Compound & Symmetry & Case & Theory & DOS near E$_{F}$ (about ±0.2 eV) [states/eV per atom] & Spin polarization near the Fermi level [%] & Maximum spin magnetic moment on a single atom [μB] \\
\hline
Rh2CoAl & P3m1 & (11-20) surface, 6.7 Å film & r2SCAN & 0.837 & -3.47 & 2.024 \\